According to PBE, SnSiO4 (C2) (+3% biaxial strain in the (100) plane, other dimensions held) has an E_strained − E_unstrained of 4.916 meV atom⁻¹ and a mean biaxial stress (tension positive) of 1.638 GPa.

According to PBE+D3(BJ), WMo3Se3S3Te2 (Pm) (+4.5% biaxial strain in the (001) plane) has an E_strained − E_unstrained of 50.27 meV atom⁻¹ and a mean biaxial stress (tension positive) of 8.451 GPa.

At the CHGNet 0.3.0 (machine-learned potential) level, perovskite barium tin oxide (uniaxially strained by -1% along [111]) shows an E_strained − E_unstrained of 0.609 meV atom⁻¹ and a σ (uniaxial, tension positive) of -1.367 GPa.

According to PBE, TiPt3Si4 (Pm) (+3% biaxial strain in the (001) plane) has an E_strained − E_unstrained of 17.66 meV atom⁻¹ and a mean biaxial stress (tension positive) of 5.682 GPa.